With rVV10, we obtain for NbTa [Pm-3m] a volume per atom of 19 Å^3/atom. Calculations on rhombohedral HgGaTe2 [R-3m, no. 166] (using the InGaTe2 cell parameters) with PBEsol yield a c-axis resistivity–mean free path product of 21.47 10⁻¹⁶ Ω m². Experimentally, TiO2 (anatase, I41/amd) has a refractive index of 2.534 (single crystal, at 589 nm, mean of principal indices). Experimentally, TiO2 (rutile, P42/mnm) has an electronic permittivity of 7.37 (weighted mean over directions) and a size of the birefringence of 0.29 (at 589 nm). Calculations on cubic titanium dioxide (TiO2) [Fd-3m, no. 227] with PBE yield a lowest optical phonon frequency at Γ (imaginary shown as negative) of 30.09 cm-1, an average electronic part of the relative permittivity of 3.224, a n_avg (long-wavelength limit, mean over directions) of 1.796 and a birefringence Δn (n_e − n_o) of 0.000. With r²SCAN, we obtain for tetragonal NaSbTe2 [P4/mmm, no. 123] an energy per atom referenced to the P3m1 structure of -13.86 meV per atom. With mBJ, we obtain for rhombohedral Sr3MgPtO6 [R-3c, no. 167] (+1.6% uniaxial deformation along [1-100]) a computed energy gap of 3.7 eV. Calculations on Tb2Ni5Au2Cu3 [Pmmm] with PBE yield a volume per atom of 15 Å^3/atom. With revPBE+D3(BJ), we obtain for bcc aluminum a D(E) averaged from about 0.2 eV below to about 0.2 eV above E_F of 0.398 states/eV per atom and an energy relative to the face-centred cubic (fcc) structure of 119.7 meV per atom. With PBE, we obtain for orthorhombic FePt2Ni [Cmmm, no. 65] (under biaxial strain of +1% in the (001) plane) a net magnetic moment μ of 0.0 μB/atom. With MACE-MPA-0+D3(BJ) (machine-learned potential), we obtain for cubic InAlSb2 [F-43m, no. 216] a volume per atom of 32 Å^3/atom. With PBE, we obtain for 1T-VTe2 [P-3m1] (remark: doubtful) an average electron speed at the Fermi level of 3.236 10⁵ m/s. Calculations on tetragonal AgIn2 [I4/mmm, no. 139] (Fmmm symmetry prior to relaxation) with PBEsol yield a D(E) averaged from about 0.2 eV below to about 0.2 eV above E_F of 0.435 states/eV per atom and an average electron speed at the Fermi level of 11.48 10⁵ m/s. When SiC (R3m) is measured, a = 3.08, c = 37.82 Å (15R) and the density is 3.21 g/cm³ (15R). With PBEsol, we obtain for 15R-silicon carbide [R3m, no. 160] a unit cell dimension a of 3.080 Å, a c-axis length of 37.79 Å, a volumetric mass density of 3.216 g cm⁻³, a mean nearest-neighbour distance of 1.886 Å and a closest interatomic contact involving silicon of 1.885 Å.